First-principles data

According to r²SCAN, orthorhombic Ag5 Mg6 Pt1 (space group #65) has a width of the energy range where the principal components of Re ε differ in sign of 0.00 eV and an average interband dielectric loss factor ε″ over the 800–2500 nm band of 21.

According to r²SCAN, tetragonal Ga1 Sc1 Sn2 (space group #123) has a width of the energy range where the principal components of Re ε differ in sign of 0.00 eV and an average interband dielectric loss factor ε″ over the 800–2500 nm band of 65.